Simulation summary

Compound & Symmetry & Case & Functional & ΔE$_f$ [eV] \\
\hline
Mg$_4$LaCu & No. 189 & neutral point defect $\mathrm{Vac_{La}}$, 54-atom supercell, referenced to the pure elements & r²SCAN & 2.87 \\
Sc3TaPt12 & P4/mmm & neutral O interstitial, 32-atom cell, from the pure elements & PBEsol & 1.11 \\